According to DFT (r2SCAN), orthorhombic intermetallic ScPt2Al in Pmmm, No. 47 has a CIELAB lightness of 79, a CIE 1976 a* coordinate of 0.00, a CIELAB b* of 16 and a metric chroma C*ab of 16. At the DFT (r2SCAN) level, Lu4Ir7Ge6 in Im-3m shows a CIELAB lightness of 75, a CIE 1976 a* coordinate of 0.00, a CIELAB b* of -3 and a metric chroma C*ab of 3. According to r2SCAN+rVV10, monoclinic intermetallic Ba2AgBi2 in C2/m, No. 12 has a CIELAB lightness of 73, a CIE 1976 a* coordinate of -1, a CIELAB b* of 4 and a metric chroma C*ab of 4. At the r2SCAN+rVV10 level, hexagonal Y4TeSe3 in P63/mmc, No. 194 shows a CIELAB lightness of 79, a CIE 1976 a* coordinate of 6, a CIELAB b* of 46 and a metric chroma C*ab of 46. According to DFT (r2SCAN), hexagonal intermetallic Hf6ZnBi2 in P-62m, No. 189 has a CIELAB lightness of 77, a CIE 1976 a* coordinate of -2, a CIELAB b* of 5 and a metric chroma C*ab of 6. At the DFT (r2SCAN) level, orthorhombic scandium silicide (Sc3Si5) in Fdd2, No. 43 shows a CIELAB lightness of 78, a CIE 1976 a* coordinate of 0.00, a CIELAB b* of 1 and a metric chroma C*ab of 1. According to DFT (r2SCAN), Y4NiGa12 in Im-3m has a CIELAB lightness of 85, a CIE 1976 a* coordinate of -1, a CIELAB b* of 0.00 and a metric chroma C*ab of 1. At the DFT (r2SCAN) level, La2NiAgZn in P21/m shows a CIELAB lightness of 81, a CIE 1976 a* coordinate of -1, a CIELAB b* of 5 and a metric chroma C*ab of 5.